DFT results

DFT (r2SCAN) gives TiNb2Mo (Fm-3m) a magnetization M of 0.0 Bohr magnetons per atom.
r²SCAN+rVV10 predicts that C18H30CoN8O10 (P-1) has a magnetization M of 0.0 Bohr magnetons per atom.